Calculated properties

clean α-Al2O3(0001) surface, recoil ejection of O from the surface, PKA: O, 3 O-Al bonds to the surface, depth 0.14 Å below the highest atom, polar angle 50° from the outward normal, random unblocked azimuth, 1.37 nm² cell, 0 K; DFT (r2SCAN); mean length of its O-Al bonds to the surface (before the kick) 1.79 Å; Bader charge of the kicked O (before the kick) -1.64 e; mean Bader charge of the Al bonded to it (before the kick) 2.49 e